Relaxed structures from a DFT study of the reaction O-Ni(acac)* + H2S → O-Ni(SH)* + Hacac (co-reactant's ligand exchange; following O-H* + Ni(acac)2 → O-Ni(acac)* + Hacac; the grafted Ni is bonded to one O and one OH of the surface) on α-cristobalite SiO2(101) with 4.9 single silanols per nm²

They can include metastable forms and reference structures, such as a clean host or a free molecule. Learned potentials proposed many of the starting structures, and made any amorphous part.

A slab (H16NiO64SSi32), relaxed in r2SCAN+rVV10 with the first 40 atoms held:
114
Lattice="12.8567 0 0 -2.0524 12.6918 0 0 0 27.5" pbc="T T F"
H 7.08 2.814 6
H 3.353 5.987 6
H -0.375 9.16 6
H 8.755 12.333 6
H 1.73 0.184 6.474
H 10.859 3.357 6.474
H 7.132 6.53 6.474
H 3.405 9.703 6.474
O 5.86 1.102 7.332
O 2.133 4.275 7.332
O 11.262 7.448 7.332
O 7.535 10.621 7.332
Si 6.589 2.542 7.355
Si 2.862 5.715 7.355
Si -0.866 8.888 7.355
Si 8.264 12.061 7.355
Si 2.254 0.294 7.843
O 9.266 0.518 7.774
Si 11.383 3.467 7.843
O 5.539 3.691 7.774
Si 7.656 6.64 7.843
O 1.812 6.864 7.774
Si 3.929 9.813 7.843
O 10.942 10.037 7.774
O 0 2.816 7.898
O 9.129 5.989 7.898
O 5.402 9.162 7.898
O 1.675 12.335 7.898
Si 5.232 0.017 8.345
O 2.383 1.84 8.29
Si 1.505 3.19 8.345
O 11.512 5.013 8.29
Si 10.634 6.363 8.345
O 7.785 8.186 8.29
Si 6.907 9.536 8.345
O 4.058 11.358 8.29
O 7.806 2.577 8.414
O 4.078 5.75 8.414
O 0.351 8.923 8.414
O 9.48 12.096 8.414
Si 9.111 1.726 8.836
Si 10.776 11.238 8.85
O 10.409 2.68 8.863
Si 5.374 4.892 8.86
O 6.68 5.844 8.863
Si 1.645 8.063 8.855
O 2.954 9.014 8.864
O -0.774 12.189 8.863
O 1.54 3.833 9.821
O 10.64 7.011 9.822
O 6.942 10.13 9.847
O 5.314 0.601 9.861
O 8.943 1.141 10.33
O 1.406 7.489 10.343
O 10.524 10.681 10.34
O 5.168 4.326 10.36
O 1.724 11.591 11.138
O 0.08 2.153 11.206
O 9.142 5.393 11.236
Si 4.565 0.295 11.255
Si 0.876 3.565 11.261
Si 9.976 6.781 11.272
O 5.483 8.468 11.291
Si 6.305 9.857 11.299
O 3.602 1.532 11.605
O -0.142 4.761 11.615
O 8.992 8.006 11.635
O 5.321 11.112 11.626
Si 9.439 1.425 11.839
Si 5.636 4.502 11.905
Si 1.884 7.681 11.879
Si 11.045 10.879 11.859
O -0.368 10.196 12.01
O 10.876 0.772 12.143
O 7.12 3.897 12.105
O 3.357 7.05 12.053
O 9.545 2.988 12.189
O -1.644 12.443 12.234
O 5.718 6.056 12.334
O 1.993 9.236 12.289
Si 1.151 10.624 12.343
Si 12.436 1.127 12.362
O 2.044 3.534 12.377
Si 8.652 4.329 12.359
O 11.144 6.739 12.384
Si 4.881 7.439 12.408
O 5.669 0.182 12.502
O 7.423 9.897 12.46
Si 5.127 12.281 12.698
O 8.322 0.694 12.766
Si 3.349 2.654 12.753
O 4.618 3.652 12.839
Si -0.401 5.879 12.761
O 0.864 6.883 12.847
Si 8.794 9.099 12.822
O 10.003 10.162 12.854
O 1.304 11.433 13.726
O -0.193 1.823 13.817
O 8.811 4.957 13.843
O 5.079 8.113 13.862
O 3.009 1.89 14.148
H 3.149 0.93 14.169
H 0.702 1.769 14.179
H 9.706 5.095 14.179
O -0.748 5.157 14.174
Ni 3.047 11.434 14.186
O 4.962 11.678 14.247
H -0.434 4.257 14.309
O 8.716 8.436 14.288
H 8.099 7.715 14.438
H 4.323 8.474 14.369
H 5.505 10.928 14.522
H 1.758 9.437 15.415
S 3.009 9.883 15.627

A slab (H16NiO64SSi32, net moment 2 μB), relaxed in r2SCAN+rVV10 with the first 40 atoms held:
114
Lattice="12.8567 0 0 -2.0524 12.6918 0 0 0 27.5" pbc="T T F"
H 7.08 2.814 6
H 3.353 5.987 6
H -0.375 9.16 6
H 8.755 12.333 6
H 1.73 0.184 6.474
H 10.859 3.357 6.474
H 7.132 6.53 6.474
H 3.405 9.703 6.474
O 5.86 1.102 7.332
O 2.133 4.275 7.332
O 11.262 7.448 7.332
O 7.535 10.621 7.332
Si 6.589 2.542 7.355
Si 2.862 5.715 7.355
Si -0.866 8.888 7.355
Si 8.264 12.061 7.355
Si 2.254 0.294 7.843
O 9.266 0.518 7.774
Si 11.383 3.467 7.843
O 5.539 3.691 7.774
Si 7.656 6.64 7.843
O 1.812 6.864 7.774
Si 3.929 9.813 7.843
O 10.942 10.037 7.774
O 0 2.816 7.898
O 9.129 5.989 7.898
O 5.402 9.162 7.898
O 1.675 12.335 7.898
Si 5.232 0.017 8.345
O 2.383 1.84 8.29
Si 1.505 3.19 8.345
O 11.512 5.013 8.29
Si 10.634 6.363 8.345
O 7.785 8.186 8.29
Si 6.907 9.536 8.345
O 4.058 11.358 8.29
O 7.806 2.577 8.414
O 4.078 5.75 8.414
O 0.351 8.923 8.414
O 9.48 12.096 8.414
Si 9.106 1.72 8.848
O 10.408 2.675 8.865
Si 5.375 4.89 8.854
O 6.679 5.845 8.865
Si 1.649 8.065 8.853
O 2.955 9.018 8.864
Si 10.781 11.239 8.852
O -0.774 12.195 8.862
O 5.282 0.66 9.821
O 1.541 3.837 9.821
O 10.63 6.995 9.831
O 6.915 10.162 9.835
O 8.925 1.136 10.346
O 5.163 4.306 10.346
O 1.441 7.498 10.35
O 10.595 10.674 10.351
Si 4.585 0.381 11.242
O 0.075 2.176 11.214
O 1.779 11.647 11.188
Si 0.87 3.586 11.26
O 9.183 5.366 11.294
Si 9.985 6.774 11.293
O 5.522 8.472 11.283
Si 6.29 9.895 11.295
O 3.558 1.577 11.573
O -0.139 4.794 11.603
O 8.993 7.998 11.648
O 5.251 11.095 11.651
Si 9.426 1.369 11.867
Si 5.649 4.482 11.882
Si 1.928 7.693 11.883
Si -1.753 10.89 11.876
O 10.889 0.747 12.124
O 7.124 3.863 12.081
O 3.397 7.053 12.088
O -0.289 10.261 12.098
O 9.522 2.93 12.24
O -1.623 12.461 12.242
O 5.756 6.04 12.286
O 2.068 9.25 12.283
O 5.747 0.403 12.382
Si 12.436 1.134 12.358
O 2.028 3.571 12.392
Si 8.65 4.287 12.385
O 11.167 6.772 12.395
Si 4.938 7.427 12.383
O 7.452 9.957 12.411
Si 1.255 10.652 12.375
Si 3.337 2.685 12.736
Si 5.046 12.294 12.704
O 8.374 0.57 12.819
O 4.613 3.673 12.831
Si -0.376 5.907 12.76
O 0.891 6.911 12.846
Si 8.799 9.131 12.8
O 10.054 10.143 12.844
O -0.208 1.828 13.819
O 5.211 8.124 13.821
O 1.548 11.379 13.781
O 8.755 4.895 13.882
O 3.008 1.911 14.132
H 3.247 0.975 14.163
H 0.693 1.786 14.17
H 9.628 5.126 14.219
O -0.689 5.178 14.177
O 4.744 11.653 14.218
H -0.43 4.254 14.269
O 8.659 8.498 14.279
H 7.877 7.967 14.454
H 4.556 8.135 14.534
H 5.484 11.213 14.653
Ni 2.925 10.968 14.89
S 3.686 9.531 16.273
H 2.53 9.206 16.878

A slab (H16NiO64SSi32, net moment 2 μB), relaxed in r2SCAN+rVV10 with the first 40 atoms held:
114
Lattice="12.8567 0 0 -2.0524 12.6918 0 0 0 27.5" pbc="T T F"
H 7.08 2.814 6
H 3.353 5.987 6
H -0.375 9.16 6
H 8.755 12.333 6
H 1.73 0.184 6.474
H 10.859 3.357 6.474
H 7.132 6.53 6.474
H 3.405 9.703 6.474
O 5.86 1.102 7.332
O 2.133 4.275 7.332
O 11.262 7.448 7.332
O 7.535 10.621 7.332
Si 6.589 2.542 7.355
Si 2.862 5.715 7.355
Si -0.866 8.888 7.355
Si 8.264 12.061 7.355
Si 2.254 0.294 7.843
O 9.266 0.518 7.774
Si 11.383 3.467 7.843
O 5.539 3.691 7.774
Si 7.656 6.64 7.843
O 1.812 6.864 7.774
Si 3.929 9.813 7.843
O 10.942 10.037 7.774
O 0 2.816 7.898
O 9.129 5.989 7.898
O 5.402 9.162 7.898
O 1.675 12.335 7.898
Si 5.232 0.017 8.345
O 2.383 1.84 8.29
Si 1.505 3.19 8.345
O 11.512 5.013 8.29
Si 10.634 6.363 8.345
O 7.785 8.186 8.29
Si 6.907 9.536 8.345
O 4.058 11.358 8.29
O 7.806 2.577 8.414
O 4.078 5.75 8.414
O 0.351 8.923 8.414
O 9.48 12.096 8.414
Si 9.106 1.721 8.848
O 10.408 2.675 8.865
Si 5.375 4.89 8.855
O 6.679 5.845 8.865
Si 1.649 8.065 8.853
O 2.954 9.018 8.864
Si 10.781 11.239 8.852
O -0.774 12.195 8.862
O 5.282 0.661 9.821
O 1.541 3.836 9.821
O 10.631 6.995 9.831
O 6.916 10.162 9.835
O 8.924 1.137 10.346
O 5.163 4.307 10.346
O 1.442 7.499 10.352
O 10.595 10.674 10.351
Si 4.585 0.379 11.24
O 0.075 2.175 11.215
O 1.78 11.645 11.183
Si 0.871 3.585 11.261
O 9.185 5.362 11.292
Si 9.985 6.772 11.293
O 5.523 8.468 11.281
Si 6.291 9.892 11.295
O 3.558 1.575 11.572
O -0.137 4.793 11.606
O 8.992 7.995 11.648
O 5.251 11.091 11.651
Si 9.425 1.366 11.868
Si 5.649 4.481 11.883
Si 1.928 7.694 11.884
Si -1.753 10.89 11.875
O 10.888 0.746 12.121
O 7.124 3.862 12.08
O 3.397 7.054 12.091
O -0.289 10.261 12.096
O 9.521 2.927 12.243
O -1.624 12.46 12.243
O 5.754 6.039 12.289
O 2.068 9.251 12.287
O 5.746 0.399 12.382
Si 12.435 1.133 12.358
O 2.029 3.568 12.393
Si 8.651 4.286 12.385
O 11.166 6.77 12.395
Si 4.938 7.427 12.383
O 7.453 9.953 12.412
Si 1.254 10.654 12.373
Si 3.338 2.682 12.737
Si 5.045 12.29 12.703
O 8.373 0.566 12.818
O 4.614 3.67 12.832
Si -0.375 5.907 12.761
O 0.891 6.912 12.847
Si 8.8 9.128 12.799
O 10.055 10.141 12.843
O -0.212 1.825 13.82
O 5.213 8.128 13.82
O 1.546 11.386 13.777
O 8.755 4.897 13.88
O 3.011 1.906 14.132
H 3.244 0.967 14.156
H 0.687 1.782 14.173
H 9.629 5.124 14.218
O -0.688 5.179 14.179
O 4.741 11.647 14.217
H -0.429 4.256 14.272
O 8.664 8.496 14.279
H 7.889 7.953 14.453
H 4.562 8.137 14.535
H 5.48 11.203 14.65
Ni 2.919 10.965 14.886
S 3.672 9.527 16.273
H 2.507 9.174 16.844

A slab (H16NiO64SSi32), relaxed in r2SCAN+rVV10 with the first 40 atoms held:
114
Lattice="12.8567 0 0 -2.0524 12.6918 0 0 0 27.5" pbc="T T F"
H 7.08 2.814 6
H 3.353 5.987 6
H -0.375 9.16 6
H 8.755 12.333 6
H 1.73 0.184 6.474
H 10.859 3.357 6.474
H 7.132 6.53 6.474
H 3.405 9.703 6.474
O 5.86 1.102 7.332
O 2.133 4.275 7.332
O 11.262 7.448 7.332
O 7.535 10.621 7.332
Si 6.589 2.542 7.355
Si 2.862 5.715 7.355
Si -0.866 8.888 7.355
Si 8.264 12.061 7.355
Si 2.254 0.294 7.843
O 9.266 0.518 7.774
Si 11.383 3.467 7.843
O 5.539 3.691 7.774
Si 7.656 6.64 7.843
O 1.812 6.864 7.774
Si 3.929 9.813 7.843
O 10.942 10.037 7.774
O 0 2.816 7.898
O 9.129 5.989 7.898
O 5.402 9.162 7.898
O 1.675 12.335 7.898
Si 5.232 0.017 8.345
O 2.383 1.84 8.29
Si 1.505 3.19 8.345
O 11.512 5.013 8.29
Si 10.634 6.363 8.345
O 7.785 8.186 8.29
Si 6.907 9.536 8.345
O 4.058 11.358 8.29
O 7.806 2.577 8.414
O 4.078 5.75 8.414
O 0.351 8.923 8.414
O 9.48 12.096 8.414
Si 9.11 1.724 8.84
O 10.408 2.68 8.864
Si 5.376 4.891 8.859
O 6.679 5.845 8.864
Si 1.65 8.066 8.863
O 2.956 9.018 8.861
Si 10.772 11.236 8.852
O -0.777 12.187 8.864
O 1.516 3.822 9.827
O 10.655 7.01 9.82
O 6.938 10.159 9.832
O 5.304 0.611 9.854
O 8.934 1.147 10.336
O 10.493 10.668 10.335
O 5.178 4.317 10.358
O 1.46 7.53 10.376
O 1.67 11.622 11.11
Si 4.529 0.317 11.237
O 0.041 2.169 11.246
O 9.139 5.378 11.211
O 5.465 8.487 11.24
Si 0.849 3.575 11.272
Si 9.964 6.772 11.252
Si 6.269 9.887 11.266
O 3.577 1.569 11.566
O -0.15 4.794 11.617
O 8.96 7.992 11.584
O 5.271 11.123 11.598
Si 9.398 1.414 11.86
Si 5.62 4.506 11.908
Si 1.887 7.761 11.929
Si 10.997 10.862 11.861
O -0.408 10.201 12.009
O 10.835 0.771 12.177
O 9.511 2.977 12.218
O 7.11 3.931 12.152
O 3.365 7.17 12.19
O -1.71 12.426 12.234
O 5.696 6.068 12.307
O 1.954 9.318 12.337
Si 1.092 10.696 12.349
Si 12.398 1.123 12.388
O 2.021 3.555 12.385
Si 8.653 4.339 12.361
O 11.11 6.759 12.389
Si 4.923 7.481 12.409
O 7.394 9.931 12.423
O 5.63 0.204 12.481
Si 3.325 2.661 12.744
Si 5.07 12.266 12.699
O 8.271 0.679 12.77
O 4.595 3.664 12.836
Si -0.412 5.92 12.755
O 0.841 6.931 12.846
Si 8.726 9.075 12.766
O 9.966 10.103 12.851
O 1.187 11.59 13.682
O 8.901 5.019 13.82
O 5.213 8.195 13.843
O -0.211 1.787 13.852
H 3.093 0.901 14.106
O 2.991 1.87 14.12
H 0.691 1.732 14.197
H 9.806 4.962 14.16
O -0.785 5.208 14.171
H 6.101 8.075 14.207
O 8.39 8.326 14.168
Ni 2.922 11.601 14.236
O 4.889 11.619 14.222
H 8.774 7.456 14.324
H -0.339 4.387 14.402
H 5.212 10.721 14.392
H 1.402 10.178 15.877
S 2.722 10.42 15.963

A slab (H16NiO64SSi32, net moment 2 μB), relaxed in r2SCAN+rVV10 with the first 40 atoms held:
114
Lattice="12.8567 0 0 -2.0524 12.6918 0 0 0 27.5" pbc="T T F"
H 7.08 2.814 6
H 3.353 5.987 6
H -0.375 9.16 6
H 8.755 12.333 6
H 1.73 0.184 6.474
H 10.859 3.357 6.474
H 7.132 6.53 6.474
H 3.405 9.703 6.474
O 5.86 1.102 7.332
O 2.133 4.275 7.332
O 11.262 7.448 7.332
O 7.535 10.621 7.332
Si 6.589 2.542 7.355
Si 2.862 5.715 7.355
Si -0.866 8.888 7.355
Si 8.264 12.061 7.355
Si 2.254 0.294 7.843
O 9.266 0.518 7.774
Si 11.383 3.467 7.843
O 5.539 3.691 7.774
Si 7.656 6.64 7.843
O 1.812 6.864 7.774
Si 3.929 9.813 7.843
O 10.942 10.037 7.774
O 0 2.816 7.898
O 9.129 5.989 7.898
O 5.402 9.162 7.898
O 1.675 12.335 7.898
Si 5.232 0.017 8.345
O 2.383 1.84 8.29
Si 1.505 3.19 8.345
O 11.512 5.013 8.29
Si 10.634 6.363 8.345
O 7.785 8.186 8.29
Si 6.907 9.536 8.345
O 4.058 11.358 8.29
O 7.806 2.577 8.414
O 4.078 5.75 8.414
O 0.351 8.923 8.414
O 9.48 12.096 8.414
Si 9.106 1.72 8.85
O 10.407 2.676 8.865
Si 5.377 4.891 8.856
O 6.679 5.847 8.864
Si 1.65 8.066 8.857
O 2.955 9.019 8.862
Si 10.78 11.238 8.854
O -0.776 12.195 8.863
O 5.266 0.659 9.821
O 1.522 3.83 9.825
O 10.646 7.003 9.825
O 6.921 10.169 9.829
O 8.919 1.145 10.35
O 5.184 4.316 10.355
O 1.455 7.512 10.362
O 10.58 10.667 10.351
Si 4.552 0.407 11.241
O 0.046 2.187 11.244
O 9.162 5.364 11.244
O 1.724 11.684 11.204
Si 0.845 3.597 11.267
Si 9.964 6.773 11.264
O 5.46 8.515 11.261
Si 6.25 9.926 11.27
O 3.544 1.626 11.552
O -0.16 4.815 11.597
O 8.958 7.993 11.593
O 5.233 11.145 11.596
Si 9.392 1.375 11.882
Si 5.638 4.52 11.898
Si 1.912 7.734 11.903
Si 11.063 10.88 11.884
O -0.328 10.266 12.125
O 10.854 0.761 12.156
O 9.496 2.94 12.25
O 7.114 3.923 12.154
O 3.38 7.113 12.151
O 5.742 6.086 12.277
O 2.032 9.293 12.294
O -1.679 12.45 12.25
O 5.713 0.435 12.382
Si 12.405 1.137 12.382
O 2.002 3.598 12.399
Si 8.659 4.316 12.381
O 11.119 6.783 12.395
Si 4.928 7.474 12.397
O 7.403 9.968 12.405
Si 1.212 10.691 12.403
Si 3.319 2.717 12.732
Si -0.405 5.934 12.747
Si 8.733 9.108 12.749
Si 5.002 12.303 12.694
O 8.325 0.588 12.822
O 4.588 3.716 12.834
O 0.854 6.941 12.84
O 9.999 10.109 12.834
O -0.219 1.811 13.847
O 8.895 4.988 13.846
O 1.477 11.429 13.798
O 5.156 8.152 13.858
H 3.229 0.989 14.144
O 2.994 1.927 14.119
H 0.687 1.768 14.184
H 9.8 4.943 14.184
O -0.756 5.208 14.162
H 6.047 8.08 14.224
O 8.389 8.388 14.167
O 4.674 11.586 14.156
H -0.345 4.357 14.345
H 8.802 7.539 14.355
H 5.267 10.885 14.452
Ni 2.805 11.291 15.04
S 3.638 10.903 16.94
H 2.5 10.613 17.598

A slab (H16NiO64SSi32), relaxed in r2SCAN+rVV10 with the first 40 atoms held:
114
Lattice="12.8567 0 0 -2.0524 12.6918 0 0 0 27.5" pbc="T T F"
H 7.08 2.814 6
H 3.353 5.987 6
H -0.375 9.16 6
H 8.755 12.333 6
H 1.73 0.184 6.474
H 10.859 3.357 6.474
H 7.132 6.53 6.474
H 3.405 9.703 6.474
O 5.86 1.102 7.332
O 2.133 4.275 7.332
O 11.262 7.448 7.332
O 7.535 10.621 7.332
Si 6.589 2.542 7.355
Si 2.862 5.715 7.355
Si -0.866 8.888 7.355
Si 8.264 12.061 7.355
Si 2.254 0.294 7.843
O 9.266 0.518 7.774
Si 11.383 3.467 7.843
O 5.539 3.691 7.774
Si 7.656 6.64 7.843
O 1.812 6.864 7.774
Si 3.929 9.813 7.843
O 10.942 10.037 7.774
O 0 2.816 7.898
O 9.129 5.989 7.898
O 5.402 9.162 7.898
O 1.675 12.335 7.898
Si 5.232 0.017 8.345
O 2.383 1.84 8.29
Si 1.505 3.19 8.345
O 11.512 5.013 8.29
Si 10.634 6.363 8.345
O 7.785 8.186 8.29
Si 6.907 9.536 8.345
O 4.058 11.358 8.29
O 7.806 2.577 8.414
O 4.078 5.75 8.414
O 0.351 8.923 8.414
O 9.48 12.096 8.414
Si 9.111 1.726 8.837
O 10.409 2.68 8.864
Si 5.375 4.893 8.862
O 6.681 5.844 8.863
Si 1.644 8.064 8.855
O 2.955 9.013 8.864
Si 10.775 11.237 8.85
O -0.774 12.189 8.863
O 1.537 3.827 9.824
O 10.645 7.012 9.82
O 6.953 10.126 9.847
O 5.314 0.594 9.865
O 8.939 1.149 10.333
O 1.393 7.497 10.344
O 10.519 10.68 10.339
O 5.169 4.341 10.369
O 1.711 11.578 11.123
O 0.069 2.147 11.206
O 9.145 5.379 11.218
Si 4.557 0.278 11.253
Si 0.87 3.555 11.262
Si 9.974 6.771 11.264
O 5.49 8.449 11.268
Si 6.308 9.84 11.293
O 3.601 1.52 11.601
O -0.146 4.752 11.617
O 8.982 7.99 11.624
O 5.321 11.096 11.611
Si 9.424 1.423 11.848
Si 5.623 4.512 11.919
Si 1.868 7.683 11.882
Si 11.029 10.875 11.863
O 3.344 7.055 12.04
O -0.383 10.196 12.016
O 7.111 3.92 12.125
O 10.862 0.773 12.152
O 9.524 2.983 12.215
O -1.662 12.439 12.241
O 1.974 9.236 12.303
Si 1.136 10.627 12.343
Si 12.424 1.125 12.366
O 2.037 3.516 12.38
Si 8.649 4.338 12.36
O 5.691 6.062 12.37
O 11.136 6.731 12.381
Si 4.862 7.453 12.402
O 5.66 0.153 12.504
O 7.414 9.875 12.465
Si 5.124 12.253 12.691
O 8.304 0.681 12.764
Si 3.345 2.638 12.753
O 4.608 3.644 12.839
Si -0.409 5.871 12.76
O 0.855 6.872 12.846
Si 8.788 9.075 12.818
O 9.982 10.155 12.85
O 1.3 11.461 13.709
O -0.202 1.824 13.819
O 8.836 5.003 13.829
O 5.029 8.191 13.83
H 3.137 0.901 14.148
O 3.016 1.865 14.145
H 0.69 1.757 14.186
O -0.771 5.147 14.169
H 9.739 5.079 14.165
Ni 3.051 11.442 14.162
O 4.969 11.62 14.232
H -0.437 4.256 14.317
O 8.716 8.387 14.272
H 4.251 8.501 14.342
H 8.302 7.523 14.357
H 5.427 10.789 14.428
S 2.88 9.865 15.584
H 3.95 10.178 16.344

A slab (H16NiO64SSi32, net moment 2 μB), relaxed in r2SCAN+rVV10 with the first 40 atoms held:
114
Lattice="12.8567 0 0 -2.0524 12.6918 0 0 0 27.5" pbc="T T F"
H 7.08 2.814 6
H 3.353 5.987 6
H -0.375 9.16 6
H 8.755 12.333 6
H 1.73 0.184 6.474
H 10.859 3.357 6.474
H 7.132 6.53 6.474
H 3.405 9.703 6.474
O 5.86 1.102 7.332
O 2.133 4.275 7.332
O 11.262 7.448 7.332
O 7.535 10.621 7.332
Si 6.589 2.542 7.355
Si 2.862 5.715 7.355
Si -0.866 8.888 7.355
Si 8.264 12.061 7.355
Si 2.254 0.294 7.843
O 9.266 0.518 7.774
Si 11.383 3.467 7.843
O 5.539 3.691 7.774
Si 7.656 6.64 7.843
O 1.812 6.864 7.774
Si 3.929 9.813 7.843
O 10.942 10.037 7.774
O 0 2.816 7.898
O 9.129 5.989 7.898
O 5.402 9.162 7.898
O 1.675 12.335 7.898
Si 5.232 0.017 8.345
O 2.383 1.84 8.29
Si 1.505 3.19 8.345
O 11.512 5.013 8.29
Si 10.634 6.363 8.345
O 7.785 8.186 8.29
Si 6.907 9.536 8.345
O 4.058 11.358 8.29
O 7.806 2.577 8.414
O 4.078 5.75 8.414
O 0.351 8.923 8.414
O 9.48 12.096 8.414
Si 9.107 1.721 8.849
O 10.408 2.675 8.865
Si 5.376 4.892 8.857
O 6.68 5.846 8.864
Si 1.646 8.065 8.851
O 2.955 9.014 8.866
Si 10.782 11.239 8.852
O -0.775 12.196 8.862
O 5.276 0.651 9.826
O 1.542 3.835 9.821
O 10.639 7.002 9.826
O 6.926 10.149 9.841
O 1.406 7.491 10.34
O 8.922 1.146 10.35
O 5.173 4.328 10.359
O 10.601 10.671 10.351
Si 4.585 0.368 11.25
O 0.078 2.164 11.21
O 1.777 11.635 11.2
Si 0.869 3.576 11.259
O 9.189 5.347 11.255
Si 9.983 6.761 11.278
O 5.515 8.463 11.28
Si 6.296 9.88 11.299
O 3.562 1.567 11.583
O -0.148 4.778 11.601
O 8.978 7.973 11.635
O 5.265 11.089 11.642
Si 9.419 1.368 11.875
Si 5.642 4.501 11.901
Si 1.906 7.673 11.868
Si -1.757 10.885 11.879
O 3.374 7.021 12.029
O 10.884 0.752 12.126
O 7.123 3.899 12.113
O -0.294 10.257 12.114
O -1.632 12.454 12.25
O 9.509 2.928 12.263
O 5.732 6.054 12.337
O 2.057 9.226 12.278
O 5.75 0.389 12.388
Si 12.434 1.13 12.359
O 2.026 3.564 12.391
Si 8.66 4.3 12.38
O 11.157 6.76 12.387
Si 4.894 7.435 12.373
O 7.446 9.921 12.431
Si 1.255 10.635 12.387
Si 3.336 2.681 12.74
Si 5.048 12.277 12.705
O 8.37 0.563 12.821
O 4.61 3.671 12.835
Si -0.39 5.892 12.755
O 0.882 6.888 12.844
Si 8.803 9.098 12.796
O 10.036 10.138 12.832
O -0.208 1.83 13.817
O 5.06 8.192 13.798
O 1.567 11.344 13.795
O 8.821 4.967 13.853
O 3.001 1.917 14.141
H 3.265 0.989 14.195
H 0.69 1.778 14.173
H 9.72 5.059 14.193
O -0.733 5.16 14.166
O 4.76 11.607 14.209
H -0.423 4.255 14.286
H 8.278 7.578 14.346
O 8.702 8.437 14.265
H 4.409 8.095 14.504
H 5.469 11.048 14.551
Ni 2.948 10.923 14.902
H 4.944 9.672 16.317
S 3.604 9.598 16.437

A slab (H16NiO64SSi32, net moment 2 μB), relaxed in r2SCAN+rVV10 with the first 40 atoms held:
114
Lattice="12.8567 0 0 -2.0524 12.6918 0 0 0 27.5" pbc="T T F"
H 7.08 2.814 6
H 3.353 5.987 6
H -0.375 9.16 6
H 8.755 12.333 6
H 1.73 0.184 6.474
H 10.859 3.357 6.474
H 7.132 6.53 6.474
H 3.405 9.703 6.474
O 5.86 1.102 7.332
O 2.133 4.275 7.332
O 11.262 7.448 7.332
O 7.535 10.621 7.332
Si 6.589 2.542 7.355
Si 2.862 5.715 7.355
Si -0.866 8.888 7.355
Si 8.264 12.061 7.355
Si 2.254 0.294 7.843
O 9.266 0.518 7.774
Si 11.383 3.467 7.843
O 5.539 3.691 7.774
Si 7.656 6.64 7.843
O 1.812 6.864 7.774
Si 3.929 9.813 7.843
O 10.942 10.037 7.774
O 0 2.816 7.898
O 9.129 5.989 7.898
O 5.402 9.162 7.898
O 1.675 12.335 7.898
Si 5.232 0.017 8.345
O 2.383 1.84 8.29
Si 1.505 3.19 8.345
O 11.512 5.013 8.29
Si 10.634 6.363 8.345
O 7.785 8.186 8.29
Si 6.907 9.536 8.345
O 4.058 11.358 8.29
O 7.806 2.577 8.414
O 4.078 5.75 8.414
O 0.351 8.923 8.414
O 9.48 12.096 8.414
Si 9.102 1.719 8.847
Si 5.38 4.894 8.847
O 10.409 2.67 8.865
O 6.681 5.849 8.865
Si 1.649 8.066 8.86
O 2.955 9.015 8.863
Si 10.775 11.239 8.854
O -0.773 12.189 8.866
O 5.262 0.642 9.834
O 1.557 3.797 9.84
O 10.678 7.004 9.822
O 6.924 10.169 9.828
O 8.87 1.146 10.335
O 5.204 4.313 10.346
O 1.45 7.508 10.366
O 10.533 10.698 10.356
O 0.134 2.079 11.232
O 9.27 5.284 11.206
O 1.835 11.577 11.218
Si 4.648 0.307 11.285
Si 0.905 3.5 11.281
Si 10.032 6.712 11.265
O 5.517 8.479 11.258
Si 6.291 9.902 11.285
O -0.119 4.69 11.637
O 8.995 7.89 11.63
O 3.588 1.483 11.67
O 5.272 11.094 11.66
Si 9.415 1.318 11.847
Si 5.722 4.519 11.864
Si 1.938 7.669 11.907
Si 11.067 10.826 11.879
O 10.88 0.656 11.969
O -0.313 10.198 11.973
O 7.191 3.901 12.095
O 3.421 7.056 12.087
Si 12.392 1.063 12.349
O 9.574 2.876 12.25
Si 8.743 4.256 12.349
O 5.805 6.07 12.279
O 5.803 0.363 12.408
O 2.077 3.49 12.41
O 11.199 6.709 12.385
Si 4.956 7.445 12.378
O 2.025 9.21 12.372
O 7.476 9.908 12.384
Si 1.203 10.607 12.374
O -1.675 12.373 12.369
Si 3.439 2.687 12.714
O 8.394 0.563 12.837
O 4.68 3.702 12.808
Si -0.353 5.832 12.763
O 0.923 6.818 12.844
Si 8.774 9.027 12.765
O 10.061 10.005 12.844
Si 5.092 12.232 12.806
O 12.5 1.861 13.762
O 8.949 4.952 13.809
O 1.313 11.359 13.778
O 5.094 8.105 13.855
O 3.324 1.947 14.207
H -0.45 4.17 14.246
H 9.849 4.915 14.164
O -0.701 5.1 14.177
H 5.989 8.242 14.192
O 8.428 8.32 14.188
H 8.719 7.41 14.309
O 4.981 11.595 14.285
H 4.428 10.817 14.394
H -0.036 1.385 14.55
Ni 2.766 0.03 14.763
H 3.41 2.517 14.979
S 1.382 0.756 16.224
H -1.025 12.28 16.788
